LaAuSn in P63mc was studied in r²SCAN+rVV10, where its volume equals 26 A^3/atom.

Within DFT-HSE06, monoclinic Hg2TeI in C2/c, monoclinic is found to have a calculated VBM–CBM gap of 1.6 eV.

BaPb2BrF5 in P4/nmm was studied in DFT-r2SCAN, where its shear modulus G equals 16 GPa and its Young's modulus of elasticity equals 43 GPa.

Within DFT-r2SCAN, triclinic Pb2HgCrO6 in P-1, triclinic (non-spin-polarized) is found to have a crystal density of 7.35 g/cm³ and an E_coh of 4.09 eV per atom.

Experimentally, CrF2 (monoclinic, P21/c) has a density of 3.79 g/cm³. CrF2 in Pbca was studied in r²SCAN+U, where its crystal density equals 4.04 g/cm³.

Within DFT-r2SCAN, trigonal gadolinium oxytelluride (Gd2O2Te) in P-3m1, trigonal is found to have a shear modulus G of 57 GPa and a Young's modulus of elasticity of 144 GPa.

Within r²SCAN+rVV10, Sc2O2S in P63/mmc is found to have a crystal density of 3.81 g/cm³, a ΔE vs. competing phases of -46 meV per atom and an E_coh of 6.83 eV per atom.

Within r²SCAN+U, double perovskite La2NiTiO6 is found to have a volume of 12 A^3/atom.

Within DFT-r2SCAN, tetragonal KAgZn2F6 in P4/mmm, tetragonal is found to have a volume of 13 A^3/atom.

Experiment gives I2O5 (P21/c) a formation enthalpy of -158.07 kJ/mol (298 K). Within r²SCAN+rVV10, triclinic diiodine pentoxide (I4O10) in P-1, triclinic is found to have a formation enthalpy of -0.2 eV per atom.

Within DFT-r2SCAN, CuHgReO4 in F-43m is found to have a volume of 22 A^3/atom.

Within DFT-PBEsol, Rb3(OH)3·2H2O in Pm is found to have a crystal density of 2.80 g/cm³.

tetragonal ScIr2Si2 in P4/nmm, tetragonal was studied in DFT-r2SCAN, where its formation enthalpy equals -1.0 eV per atom.

Within DFT-PBE, ScAlO3 in R-3 is found to have a formation enthalpy of -3.2 eV per atom.

Within DFT-r2SCAN, orthorhombic NaLi3Te2 in Pmn2_1, orthorhombic is found to have a crystal density of 3.59 g/cm³, a ΔE vs. competing phases of 34 meV per atom and an E_coh of 2.88 eV per atom.

V3Re3BeSi2 in P-62m was studied in DFT-r2SCAN, where its volume equals 13 A^3/atom.